Calculations on LiCaN [Pnma] ((001) biaxial strain, ε = +1%) with PET-OMat-S (machine-learned potential) yield a mean atomic volume of 14.5 Å³/atom.
With PBE, we obtain for MoCr2Sn6 [C222] a mean atomic volume of 20.7 Å³/atom.
With MACE-MPA-0 (machine-learned potential), we obtain for SnSi3C2Ge2 [Pmm2] ((001) biaxial strain, ε = +1.6%) (remark: doubtful: it relaxed to a cell whose proportions differ from the given one's by over 8%) a mean atomic volume of 16.9 Å³/atom.
Calculations on HfSn3O8 [Pmmm] with PBE yield a mean atomic volume of 11.3 Å³/atom.